Calculated properties

r²SCAN+rVV10 predicts that In6Al6SbAs11 (space group P1) has a theoretical bandgap energy of 1.2 eV. G₀W₀@r²SCAN (with r²SCAN's spin-orbit coupling added) gives MgY2Te4 (space group R-3m, rhombohedral) a theoretical direct bandgap E_g,dir (G0W0 with SOC) of 2.83 eV and a smallest vertical gap minus band gap by single-shot GW including spin-orbit effects of 0.77 eV. DFT (r2SCAN) gives a (010)-oriented surface of WZn3N4 (space group Pmn21, orthorhombic) an ionization potential (IP) of 5.6 eV. HSE06, as a correction to r²SCAN+rVV10 predicts that a (001)-oriented surface of CdAg2SiSe3S (space group Cm, monoclinic) has a HSE06 ionization potential of 5.40 eV and an electron affinity (EA) from the HSE06 hybrid functional of 3.80 eV. DFT (r2SCAN) predicts that VAcO4 (space group Cmcm, orthorhombic) (ISPIN = 1) has a theoretical E_g (direct) of 3.72 eV. DFT (r2SCAN) predicts that CuLa4Sb4 (space group P-4m2, tetragonal) has a calculated density of 6.42 g/cc, a cohesive energy of 4.61 eV/atom and a DOS(E_F) of 0.28 per eV per atom. DFT (r2SCAN) gives Cs2Mg2W3O12 (space group P213) a formation enthalpy of -2.6 eV/atom. r²SCAN+rVV10 gives Ga5O6N (space group C2/m) a formation energy ΔE_cp relative to the most competing phases of 38 meV atom⁻¹. DFT (r2SCAN) gives Co7GeSi17 (space group P21/m) a formation enthalpy of -0.3 eV/atom. r²SCAN+rVV10 predicts that RhAs (space group Pnma, orthorhombic) has a calculated density of 9.56 g/cc, a formation energy ΔE_cp relative to the most competing phases of 14 meV atom⁻¹, a cohesive energy of 4.98 eV/atom and a DOS(E_F) of 0.42 per eV per atom. As measured, it has a density of 9.72 g/cm³ (cherepanovite). DFT (r2SCAN) gives Nb3Ti13As12 (space group R3, rhombohedral) a shear modulus μ of 75 GPa and a modulus of elasticity of 192 GPa. DFT (r2SCAN) gives a neutral gallium monovacancy (V_Ga) in Ga11Os25Hf19 (space group I4, tetragonal) (gallium-rich environment) an E_f of 2.9 eV. DFT (r2SCAN) gives IrCuO4 (space group Cmmm, orthorhombic) a largest atomic magnetic moment of 0.67 μB, a J_s of 0.00 T, a spin polarization ratio at the Fermi energy (absolute value) of 0.00 % and an energetic preference for ferromagnetism over the lowest-lying alternative ordering of -33 meV per magnetic atom. DFT (r2SCAN) predicts that Zr2B3 (space group Cmcm) has a net spin moment of 0.0 μ_B/atom. DFT (r2SCAN) predicts that Al2ZrHfC2N2 (space group R-3m, rhombohedral) has a shear modulus μ of 137 GPa and a modulus of elasticity of 338 GPa. r²SCAN+U, scaled to measurement predicts that LiZn2AlO4 (space group Pmn21) has a r2SCAN+U-derived photon energy of Mn(II) emission of 2.40 eV.